Simulation summary

According to rev-vdW-DF2 on r2SCAN+rVV10 geometries, one Cl2 molecule on free-standing monolayer h-BN with a ten-atom hole (two fused rings) whose 8 rim atoms each carry one H (the relaxed defect's two sides differ, and one is called the upper) (remark: r2SCAN+rVV10 missed its lab check on the few such cases measured; bonds of the sheet break open; the molecule pulls one of the sheet's atoms from its place; HCl comes free of the sheet; one such state, which may not be the lowest) has an energy relative to the free gas (dissociated) of -2.52 eV.